DFT results

At the r2SCAN+rVV10 level, ThBiSb in I4/mmm shows a volume per atom of 30.4 Å³ per atom.
At the time-dependent r2SCAN level, CoGaAl2 in Cmcm shows a main EELS peak energy (TDDFT) of 17.3 eV.
At the DFT (r2SCAN) level, the (106) surface plane of ZrSi2 (zirconium silicide) in P4_2/nmc shows a specific surface energy of 1.58 J m⁻².
At the phonons alone in r2SCAN, at 300 K level, Sc4HfN5 (scandium hafnium nitride) in I4/m shows an electronic mean free path ℓ at T = 300 K calculated with r²SCAN of 18.5 nm.
At the Boltzmann equation in the hybrid HSE06 level, GaSbO4 in P-421m (temperature: 300) shows a direction-averaged lattice thermal conductivity κ_lat at 300 K from the HSE06 phonon BTE of 24.58 W/mK, a HSE06 lattice thermal conductivity along the least conductive direction at 300 K of 23.5 W/mK, an anisotropy factor κ_lat(max)/κ_lat(min) at T = 300 K from the BTE with the HSE06 hybrid functional of 1.13, a mean relative phonon linewidth at 300 K (BTE, HSE06) of 1.09 % and an off-diagonal fraction κ_OD/κ_L at 300 K from phonon Boltzmann transport at the HSE06 level of 1.56 %.
At the G0W0 with the Bethe-Salpeter equation (from r2SCAN) level, Cs4MgCd2BeAu4Te8 in C222 shows a calculated G0W0+BSE optical gap of 3.03 eV and a calculated exciton binding energy included in the optical gap of 0.24 eV.
According to DFT (r2SCAN), the (10-12) surface plane of Ti2Be3Ge (titanium beryllium germanide) in P6_3/mmc has a specific surface energy of 2.17 J m⁻².
At the DFT (r2SCAN) level, Bi4Ge3Se6S6 in R3c shows a mass density of 5.81 g/cc, an energy relative to competing phases of 65 meV/atom and an energy of cohesion of 3.18 eV atom⁻¹.
At the r2SCAN+rVV10 level, the Cd5P2I4 (10-10) surface in P31m (remark: perhaps lowered by a distortion) shows a specific surface energy of 0.35 J m⁻².
According to Boltzmann equation in the hybrid HSE06, intermetallic Rb6ZnTl6Sn6 in R-3 (temperature: 300) has a mean relative phonon linewidth at 300 K (BTE, HSE06) of 8.13 %.
At the r2SCAN+rVV10 level, AcCu2In in Fm-3m shows a net spin moment of 0.00 μ_B/atom.
According to HSE06 with independent particles, Pb4CuSe4Br in P3m1 (wavelength: 248) has an α_HSE06(248 nm) of 127.93 per μm and an independent-particle optical dielectric constant from the HSE06 band structure of 12.12.